Computed values

Task: estimate the rev-vdW-DF2 result for OH adsorbed on Rh(211) (A = 1.07 nm²) (remark: at best metastable in rev-vdW-DF2).
Answer: work function (9.4 per nm²) 5.17 eV and mean Bader charge per adsorbate (9.4 per nm²) -0.41 e

Q: What does PBE0-D3(BJ) give for gaseous SiMe3(OPh)?
A: The Si-C distance (centre to ligand) is 1.865 Å, the Si-O distance (centre to ligand) is 1.671 Å, the intrinsic atomic orbital charge on the central Si is 1.39 e and the Bader charge on the central Si is 2.96 e.

Q: What does PBEsol give for La2Ni2In (Pbam) (r2SCAN structure, axes c < a < b)?
A: The mean Fermi velocity is 3.37 ×10⁵ m/s.

Task: estimate the r²SCAN+rVV10//rev-vdW-DF2 result for the reaction CO* → C* + O* on Ru(0001) precovered with 5.9 CO per nm² (1.02 nm² cell) (remark: the same calculation in rev-vdW-DF2 missed its lab check on clean surfaces' barriers; any barrier to entering the layer is left out).
Answer: energy of the transition state relative to the gas-phase reactant 0.00 eV

Task: estimate the scalar-relativistic CCSD(T) result for an isolated neutral Zr–Te atom pair (lowest electronic state found, classical scattering, repulsive part of the potential, vs. center-of-mass energy) (remark: not checked against measurements; less sure, as one determinant describes the pair poorly).
Answer: momentum-transfer cross section (at 100 eV) 5.66 Å², momentum-transfer cross section (at 300 eV) 3.49 Å², momentum-transfer cross section (at 1000 eV) 1.90 Å² and momentum-transfer cross section (at 3000 eV) 1.02 Å²

Q: What does HSE06 on r²SCAN geometries give for a Ga atom (bonded to 4 O; 3.27 Å from the defect) at an O vacancy (charge +2; the missing O was bonded to 3 Ga; nearest metals Ga at 2.2 Å, Ga at 2.2 Å, Ga at 2.8 Å, Ga at 3.3 Å and Zn at 3.4 Å) in amorphous Ga-Zn oxide (Ga:Zn = 2:1) (remark: such values missed their lab check; a learned potential made the glass; includes a lasting rearrangement of the glass)?
A: The quadrupole coupling C_Q of ⁷¹Ga is 19.9 MHz.

Q: What does r²SCAN-D4//ωB97X-D3(BJ) give for gaseous Pt(MeCp)Me2 (name: dimethyl(methylcyclopentadienyl)platinum) (remark: not checked against measurements)?
A: The vertical ionization energy is 6.80 eV, the adiabatic ionization energy is 6.61 eV, the vertical electron affinity is 0.97 eV, the adiabatic electron affinity is 1.50 eV and the anion vertical detachment energy is 2.03 eV.

Task: estimate the r²SCAN-D4//ωB97X-D3(BJ) result for the gas-phase reaction RuO4 + B(OH)(OSiH3)2 → RuO3(OB(OSiH3)2)(OH) (second reactant: a molecular model of boron's hydroxyl; surface modeled: silica) (remark: not checked against measurements).
Answer: activation enthalpy at 298 K (from separated reactants, singlet path) 102.8 kJ/mol

Task: estimate the LAK on r²SCAN geometries result for an O atom (bonded to 3 Ga; to 4 Ga without the defect; 2.73 Å from the defect) at an O vacancy (charge +2; the missing O was bonded to 3 Ga and 1 Zn; nearest metals Ga at 2.1 Å, Ga at 2.3 Å, Ga at 2.8 Å, Zn at 2.9 Å and Ga at 3.1 Å) in amorphous Ga-Zn oxide (Ga:Zn = 5:1) (remark: such values missed their lab check; a learned potential made the glass; includes a lasting rearrangement of the glass).
Answer: quadrupole coupling C_Q of ¹⁷O 2.30 MHz

Q: What does r²SCAN+rVV10 give for a free-standing (111) film of 5 cation layers cut from polar orthorhombic (Pca21) Hf0.5Zr0.5O2 (polar axis c, Hf and Zr in alternate planes, with 4 × (O replaced by NH) on each face per 45 Å² cell) (remark: not checked against measurements)?
A: The effective coordination number in cation layer 1 (counted from the polarization's positive face) is 5.5, the effective coordination number in cation layer 2 (counted from the polarization's positive face) is 6.7, the effective coordination number in cation layer 3 (counted from the polarization's positive face) is 6.6, the effective coordination number in cation layer 4 (counted from the polarization's positive face) is 6.6 and the effective coordination number in cation layer 5 (counted from the polarization's positive face) is 5.8.

Task: estimate the r2SCAN result for monoclinic (P21/c) HfO2 with Gd on 12.5% of the cation sites and Ta on 12.5% of the cation sites (stress-free, one quasi-random Hf24Gd4Ta4O64 cell) (remark: not checked against measurements).
Answer: shortest edge of the pseudocubic cell 5.140 Å, middle edge of the pseudocubic cell 5.222 Å and longest edge of the pseudocubic cell 5.314 Å

Task: estimate the HSE06 result for a substitutional Ni dopant ($\mathrm{Ni_{C}}$) in diamond (carbon) (net magnetization 0 μB (q = +2), 1 μB (q = +1)) (remark: such barriers missed their lab check, and real ones can be far lower).
Answer: classical capture barrier from the configuration-coordinate curves (hole capture at charge +1) 0.00 eV and Marcus capture barrier (hole capture at charge +1) 0.00 eV